compound; system; method; mean density of states in a window of roughly ±0.4 eV centred on EF [states/eV per atom]
Ta₃AlC₂ MAX phase; (0001) in-plane biaxial strain of +2%; TPSS; 0.255